Computed values

DFT (r2SCAN) gives CaFePtSi2 [I-4m2] an average volume per atom of 16.1 Å^3/atom.